Computed values

hydroxylated hexagonal La2O3(0001), with 10.0 OH per nm², reaction OH* + N2H4 → NHNH2* + H2O (surface group's replacement), 1.20 nm² cell
functional: ωB97M-V//r²SCAN+rVV10
remark: not checked against measurements
adsorption energy before reaction (negative if bound): -0.82 eV
reaction energy (from the separated reactants to the separated products): 0.79 eV
reaction energy (from the separated reactants to the separated products, at the best site found): 0.66 eV
reaction energy (from the separated reactants to the adsorbed products, before desorption): 0.32 eV
desorption energy of the gaseous product: 0.46 eV

periodic (110) heterostructure of alternating SrTiO$_{3}$ and SrHfO$_{3}$ perovskite layers, layering 3/1 (cation planes), stress-free, SG P21, pseudocubic frame with a ≤ b, single-domain, 0 K, clamped lattice
functional: DFT-LDA
remark: the same calculation in r2SCAN+rVV10 missed its lab check; the cell is polar, so this may be a frozen ferroelectric's response; omits the quantum motion that keeps real SrTiO3 non-polar
mean static permittivity: 79.6
static permittivity normal to the layers: 75.9
static permittivity along a: 99.8
static permittivity along b: 82.9
static permittivity along c: 56.1